Formula  Symmetry  Case  Functional  Remark  Result
monoclinic O4 Ti1 Zr1  Cm  (001) in-plane biaxial strain of +1%  PET-OMat-S+D3(BJ) (machine-learned potential)  doubtful  energy difference ΔE with respect to the unstrained lattice 1.747 meV/atom; mean in-plane stress σ∥ (positive = tensile) 2.058 GPa
tetragonal Al1 In1 Sb2  P-4m2  -2.25% biaxial (001) strain at constant perpendicular cell length  PBE  -  energy difference ΔE with respect to the unstrained lattice 10.62 meV/atom; mean in-plane stress σ∥ (positive = tensile) -2.415 GPa
rhombohedral S1 Te4 Zn5  R3m  -  MACE-MPA-0 (machine-learned potential)  -  K0 46 GPa
InPO3  R3m  -  rev-vdW-DF2  -  K0 86 GPa